Calculated properties

vdW-DF2 run on NH2 adsorbed at the bare WC(0001) surface terminated by W atoms, adsorbed without dissociation, 1.14/nm² (remark: at best metastable, as a reacted form is lower in r2SCAN+rVV10) finished: shortest bond length between an N atom of the adsorbate and an W atom of the surface = 2.24 Å